First-principles data

β-Ga2O3–β-AlGa0.75In0.25O3 heterointerface, pseudomorphic on β-Ga2O3(010)
functional: a dielectric-dependent hybrid + spin-orbit coupling
remark: this method failed a lab check: barrier for holes
hole barrier from β-Ga2O3 into β-AlGa0.75In0.25O3: 0.0690 eV

fcc Au(110)/orthorhombic Sb2Se3(100)
functional: r2SCAN+rVV10
remark: this method failed a lab check: work of separation
work of separation (WoS): 0.837 J/m²

R-3m RbSmO2(10-14) on Fd-3m La2Zr2O7(110)
functional: r2SCAN+rVV10 with HSE06 band edges
remark: 4f levels left out
hole barrier from RbSmO2 into La2Zr2O7: 1.09 eV
electron barrier from La2Zr2O7 into RbSmO2: 0.429 eV

tetragonal HfSiS(001)/β′-NbRu(101)
functional: r2SCAN+rVV10
work of separation (WoS): 1.98 J/m²
minimum distance across the interface d_min: 2.40 angstrom
contact potential difference Φ(HfSiS) − Φ(NbRu): 0.214 eV

bcc K(110) deposited on fluorite CaF2(110), coincidence cell 3
functional: r2SCAN+rVV10 with HSE06 band edges
remark: this method failed a lab check: a barrier's change between two metals on one substrate
n-type SBH: 1.60 eV
p-type SBH: 7.90 eV

Hf3P (hafnium phosphide) [Cmcm, no. 63], (011)-oriented surface
functional: DFT-r2SCAN
γ_surf: 2.09 J/m²

Be3Ga8GeSi2B2As16 [P1, no. 1]
functional: DFT-r2SCAN
net magnetization: 0.00 μB/atom

hexagonal Co(10-10)/tetragonal ZrO2(001), coincidence cell 2
functional: r2SCAN+rVV10
minimum distance across the interface d_min: 1.88 angstrom
interface dipole (ID): 0.180 eV

2D heterostructure MoTeS/PtTeSe
functional: r2SCAN+rVV10 with HSE06 band edges
electron barrier from PtTeSe into MoTeS: -0.179 eV

γ-Bi2MoO6(100) on hexagonal GaN(11-20)
functional: r2SCAN+rVV10 with HSE06 band edges
hole barrier from Bi2MoO6 into GaN: -0.787 eV
electron barrier from GaN into Bi2MoO6: -0.941 eV

GaAl5O9 (gallium aluminum oxide) [P-3, no. 147]
functional: DFT-r2SCAN
weighted surface energy γ̄ (Wulff shape): 1.81 J/m²
Wulff area fraction of the main facet family: 27 %
flatness of the equilibrium crystal shape: 1.35
elongation of the equilibrium morphology: 1
particle sphericity from the Wulff construction: 0.92
formation energy ΔE_f for a 5 nm crystallite: -2.969 eV atom⁻¹

monoclinic Pb2O3(100)/perovskite CaSnO3(001)
functional: r2SCAN+rVV10
work of separation (WoS): 0.921 J/m²
minimum distance across the interface d_min: 2.25 angstrom
interface dipole (ID): 0.274 eV

hexagonal ZnO(11-20)/α-SnWO4(010)
functional: r2SCAN+rVV10
work of separation (WoS): 0.867 J/m²
minimum distance across the interface d_min: 2.15 angstrom
interface dipole (ID): 0.697 eV

NaSi2N3 [P31]
functional: HSEsol
theoretical minimum direct band gap: 5.64 eV
ρ: 3.25 g/cm³
energy above the lowest-energy combination of other phases: 35 meV atom⁻¹

Ga0.75In0.25N–In0.375Al0.1875Ga0.4375N heterointerface, pseudomorphic on ZnO(0001)
functional: HSE06 + spin-orbit coupling
electron barrier from Ga0.75In0.25N into In0.375Al0.1875Ga0.4375N: -0.102 eV
theoretical bandgap of Ga0.75In0.25N: 2.29 eV
theoretical bandgap of In0.375Al0.1875Ga0.4375N: 2.21 eV

zinc-blende ZnTe(110) on trigonal Te(10-10), coincidence cell 2
functional: r2SCAN+rVV10 with HSE06 band edges
hole barrier from ZnTe into Te: -0.732 eV
electron barrier from Te into ZnTe: 0.890 eV

GaSb0.4375As0.5625–AlAs heterointerface, pseudomorphic on GaAs(110)
functional: HSE06 + spin-orbit coupling
electron barrier from GaSb0.4375As0.5625 into AlAs: 0.0135 eV
hole barrier from GaSb0.4375As0.5625 into AlAs: 1.20 eV
theoretical bandgap of GaSb0.4375As0.5625: 0.752 eV
theoretical bandgap of AlAs: 1.97 eV

tetragonal Ti5Te4(110)/hexagonal BN(0001)
functional: r2SCAN+rVV10
minimum distance across the interface d_min: 3.48 angstrom
interface dipole (ID): 0.306 eV

hexagonal Zr(10-11)/monoclinic TiO(20-1)
functional: r2SCAN+rVV10
work of separation (WoS): 2.71 J/m²
minimum distance across the interface d_min: 2.30 angstrom
contact potential difference Φ(Zr) − Φ(TiO): 0.960 eV

Al0.625Ga0.375N/In0.0625Ga0.9375N on Al0.625Ga0.375N(0001)
functional: HSE06 + spin-orbit coupling
electron barrier from Al0.625Ga0.375N into In0.0625Ga0.9375N: -0.964 eV
theoretical bandgap of Al0.625Ga0.375N: 4.61 eV
theoretical bandgap of In0.0625Ga0.9375N: 3.00 eV

Pm-3m PrB6(111) on R-3m YOF(0001)
functional: r2SCAN+rVV10
minimum distance across the interface d_min: 2.47 angstrom
interface dipole (ID): 0.883 eV

hcp Er(10-11)/rhombohedral CdCl2(0001)
functional: r2SCAN+rVV10
minimum distance across the interface d_min: 2.63 angstrom
interface dipole (ID): -0.444 eV

cubic BaSnO3(110) on monoclinic MgWO4(110)
functional: r2SCAN+rVV10 with HSE06 band edges
hole barrier from BaSnO3 into MgWO4: 0.407 eV
electron barrier from MgWO4 into BaSnO3: -1.82 eV

cubic ZnS(110)/orthorhombic InGaN2(100) [wurtzite (11-20)]
functional: r2SCAN+rVV10
work of separation (WoS): 0.924 J/m²
minimum distance across the interface d_min: 1.96 angstrom
interface dipole (ID): 0.948 eV